First-principles data

Compound & Symmetry & System & Functional & Remark & Result \\
\hline
Ag2Al & P4/nmm & (101) surface, 11.1 Å film & DFT-r2SCAN & - & mean nearest-neighbour (NN) spacing 2.783 angstrom; vertical distance between the film's topmost and bottommost nuclei 10.08 angstrom; separation of the closest pair of atoms 2.749 angstrom \\
chalcopyrite CdSnAs2 & I-42d & Y substituting for Cd, 1 in 8 & DFT-r2SCAN & - & lattice parameter a 6.199 angstrom; length of lattice vector c 12.08 angstrom; average of the 4 shortest interatomic distances from the doping site 2.784 angstrom; relative change in mean atomic volume 2.142 % \\
Fe-langasite Ba$_{3}$Fe$_{3}$Si$_{2}$TaO$_{14}$ & - & neutral Fe self-interstitial (Fe$_{\mathrm{i}}$), 46 atoms per supercell & DFT-PBEsol & not the ground state & net spin magnetization integrated over the cell 32 Bohr magnetons; maximum atom-resolved spin moment 3.645 Bohr magnetons \\
Co$_{4}$Pt$_{5}$Cu & No. 123 & - & MACE-MPA-0 (machine-learned potential) & - & enthalpy of formation -0.10 eV atom⁻¹ \\